DFT results

Crystal & Symmetry & Method & Calculated band gap [eV] \\
\hline
NTi$_{8}$ & P4$_{2}$/mnm, No. 136 & HSE06 & 0.0 \\